We ran PBEsol ΔSCF on r2SCAN+rVV10 geometries on a surface Ga atom (bonded to 3 O, and to F of the adsorbate; 1.6 Å below the adsorbate-free surface's top heavy atom) beside reacted F2 (split into F (on Ga and Zn) and F (on Zn)) on InGaZnO₄ (amorphous, bare surface) (coverage = 0.86/nm2) (remark: its lab check passed, but had no case like this; one small patch, and a learned potential made the glass; other products may be lower) and found that its core-level Ga 2p3/2 binding-energy shift (relative to the substrate's own line) is 0.05 eV.
When a surface Ga atom (bonded to 3 O, and to Cl of the adsorbate; 0.1 Å below the adsorbate-free surface's top heavy atom; one of 2 alike) beside the adsorbed product of the step MoO2Cl2 → MoO2Cl* + Cl* on clean (010) surface of β-Ga₂O₃ (coverage = 0.73/nm2) is calculated with PBEsol ΔSCF on r2SCAN+rVV10 geometries (remark: its lab check passed, but had no case like this; the surface is metastable, as it has a lower form; the product may have lower forms), the core-level Ga 2p3/2 binding-energy shift (relative to the substrate's own line) is 0.65 eV.
We ran PBEsol ΔSCF on r2SCAN+rVV10 geometries on a Ga atom (in CH3Ga; bonded to C, and to 2 O of the surface) of the adsorbed product of the step O-H* + O-GaMe2* → (O)2GaMe* + CH4 (earlier: GaMe3 binds at O-H and loses Me as CH4) on amorphous SiO2 with 4.1 OH per nm² (coverage 0.69 per nm²) (remark: not checked against measurements; one small patch, and a learned potential made the glass; the surface is metastable, as it has a lower form; the product may have lower forms) and found that its core-level Ga 2p3/2 binding-energy shift (relative to Ga bonded to 3 C in gaseous GaMe3) is 0.98 eV.
We ran HSE06 ΔSCF on r2SCAN+rVV10 geometries on a surface Ga atom (bonded to 3 N, and to In of the adsorbate; 0.1 Å above the adsorbate-free surface's top heavy atom) beside reacted InMe3 (split into CH3In (on Ga and N), CH3 (on N) and CH3 (on Ga)) on bare GaN(10-10) (coverage 1.01 per nm²) (remark: its lab check passed, but had no case like this; other products may be lower) and found that its core-level Ga 2p3/2 binding-energy shift (relative to the substrate's own line) is 0.25 eV.